First-principles data

crystal, symmetry, system, method, remark, pairwise interaction energy ΔE_int (positive = repulsive) [eV]
Al11O18Rh, "P-1, No. 2", long dopant–dopant distance, r2SCAN+rVV10, -, -0.059
Ti8MoSi3C3, Cm, middle pair, LDA, doubtful: it includes the strain energy of another functional's geometry, -0.068
Ag9PdCu6, C2/m, far pair, r²SCAN, -, -0.005
Ir8Al7Co, Cmmm, middle pair, r2SCAN+rVV10, doubtful, 0.261
AsHf2S7TiZr, "P1, No. 1", long dopant–dopant distance, rev-vdW-DF2, doubtful: it includes the strain energy of another functional's geometry, -0.422
ordered Hg0.25Zn0.75Se0.625S0.125Te0.25, "P1, No. 1", near configuration, TM, doubtful: it includes the strain energy of another functional's geometry, -0.087
Mg5S9SbZn3, "P1, No. 1", near configuration, r²SCAN, -, -1.223
F16La3Na3O2Sr3, "P1, No. 1", near configuration, PET-OMat-S (machine-learned potential), -, -1.914